{"formula": "CoSi", "sg": "P213", "case": "randomly placed Co vacancies, 3.1 per 100 lattice sites, or 6% of the Co sites", "xc": "DFT (PBEsol)", "minimum Co–Co nearest-neighbor distance [Å]": 2.66, "minimum interatomic distance r_min for Co-Si pairs [Å]": 2.23, "minimum Si–Si nearest-neighbor distance [Å]": 2.55}